DFT results

YSeS [P4/nmm]; r2SCAN+rVV10, for the best-conducting or the mean polarisation; first plasmon energy Ep (best-conducting or mean polarisation): 2.57 eV
Li2ZnGa [F-43m], wavelength: 555, thickness: 10; PBEsol, for the best-conducting or the mean polarisation; first plasmon energy Ep (best-conducting or mean polarisation): 2.12 eV
InWO3 [Pm-3m], wavelength: 633, thickness: 10; PBEsol, for the best-conducting or the mean polarisation (remark: above a zero of ε1 at 1.56 eV that is too damped to count); first plasmon energy Ep (best-conducting or mean polarisation): 12.18 eV
CaSbTe2 [P4/mmm]; r2SCAN+rVV10, for the best-conducting or the mean polarisation; first plasmon energy Ep (best-conducting or mean polarisation): 14.93 eV
TaSe3 [P2_1/m]; r2SCAN, for the best-conducting or the mean polarisation; first plasmon energy Ep (best-conducting or mean polarisation): 20.69 eV
Th2Pd2Se [I4/mmm], wavelength: 633, thickness: 10; r2SCAN+rVV10, for the best-conducting or the mean polarisation; first plasmon energy Ep (best-conducting or mean polarisation): 12.56 eV
BaPtSn [P-6m2], wavelength: 532, thickness: 10; PBEsol, for the best-conducting or the mean polarisation; first plasmon energy Ep (best-conducting or mean polarisation): 10.72 eV
ZrSiO [P4/nmm]; r2SCAN, for the best-conducting or the mean polarisation; first plasmon energy Ep (best-conducting or mean polarisation): 1.64 eV
LiMgIn2 [Pmm2]; r2SCAN, for the best-conducting or the mean polarisation; first plasmon energy Ep (best-conducting or mean polarisation): 11.41 eV
Ca3Au4P4 [P-3m1]; r2SCAN+rVV10, for the best-conducting or the mean polarisation; first plasmon energy Ep (best-conducting or mean polarisation): 1.59 eV
ThMg2 [P63/mmc]; r2SCAN, for the best-conducting or the mean polarisation; first plasmon energy Ep (best-conducting or mean polarisation): 12.12 eV
GaAl2 [I4/mmm]; r2SCAN, for the best-conducting or the mean polarisation; first plasmon energy Ep (best-conducting or mean polarisation): 15.12 eV
K2Ba2Pt [P6_3/mmc], wavelength: 633, thickness: 10; r2SCAN, for the best-conducting or the mean polarisation; first plasmon energy Ep (best-conducting or mean polarisation): 2.31 eV
Pt3CuGa8 [Pm-3m]; r2SCAN, for the best-conducting or the mean polarisation; first plasmon energy Ep (best-conducting or mean polarisation): 15.01 eV
Sc2PbTe [P-6m2], wavelength: 633, thickness: 10; r2SCAN+rVV10, for the best-conducting or the mean polarisation; first plasmon energy Ep (best-conducting or mean polarisation): 15.08 eV
NaTi2NbS6 [P-31m]; r2SCAN+rVV10, for the best-conducting or the mean polarisation; first plasmon energy Ep (best-conducting or mean polarisation): 7.46 eV
SrNiIn2 [Cmcm]; r2SCAN, for the best-conducting or the mean polarisation (remark: above a zero of ε1 at 1.93 eV that is too damped to count); first plasmon energy Ep (best-conducting or mean polarisation): 11.41 eV
CoSeI [Pmmn]; r2SCAN+rVV10, for the best-conducting or the mean polarisation; first plasmon energy Ep (best-conducting or mean polarisation): 19.78 eV
Y3Ru2Ge3 [Cmcm], wavelength: 633, thickness: 10; r2SCAN, for the best-conducting or the mean polarisation; first plasmon energy Ep (best-conducting or mean polarisation): 16.55 eV
BiTe2 [P-3m1]; r2SCAN, for the best-conducting or the mean polarisation; first plasmon energy Ep (best-conducting or mean polarisation): 5.60 eV
SrZnSb2 [I4/mmm]; r2SCAN+rVV10, for the best-conducting or the mean polarisation; first plasmon energy Ep (best-conducting or mean polarisation): 13.70 eV
ScNbOs2 [Fm-3m], wavelength: 633, thickness: 10; r2SCAN, for the best-conducting or the mean polarisation; first plasmon energy Ep (best-conducting or mean polarisation): 14.32 eV
YCdSn3P5 [R3m]; r2SCAN, for the best-conducting or the mean polarisation; first plasmon energy Ep (best-conducting or mean polarisation): 16.33 eV
BaGe3 [Pm-3m], wavelength: 800, thickness: 10; PBEsol, for the best-conducting or the mean polarisation; first plasmon energy Ep (best-conducting or mean polarisation): 14.41 eV